Calculated properties

compound & system & theory & total spin-up minus spin-down population of the F atoms [electrons] & total spin-up minus spin-down population of the Hf atoms [electrons] & total spin-up minus spin-down population of the N atoms [electrons] & total spin-up minus spin-down population of the O atoms [electrons] \\
\hline
monoclinic hafnium dioxide & fluorine replacing oxygen paired with nitrogen replacing oxygen, defect charge -1, S = 1/2, O positions (4 × Hf, d_avg = 2.20 Å) and (3 × Hf, d_avg = 2.08 Å), ~C1 point symmetry & HSE06 hybrid DFT & 0.01 & 0.64 & 0.00 & 0.35 \\